DFT results

Formula & System & Functional & Remark & ΔΦBn (top interface, vs. stoichiometric interface) [eV] \\
\hline
FE Hf0.5Zr0.5O2(111) (Pca2_1) between (111)-oriented platinum plates with no voltage across them & 6 cation planes thick, ordered alloy, fcc Pt strained to fit the film, abrupt single-domain model, polarization counted from cubic fluorite, with La in place of all the outermost cations and 1/2 O removed for each outermost cation at its top interface, polarized toward the top interface & RPBE on r²SCAN+rVV10 geometries & not checked against measurements; an electrode reconstructed; an electrode reconstructed in the reference capacitor & 0.56 \\